## gaseous RhH(PF3)4⁺, doublet, cation of: hydridotetrakis(trifluorophosphine)rhodium
ωB97X-D3(BJ) results
largest P-Rh-P angle: 156 degrees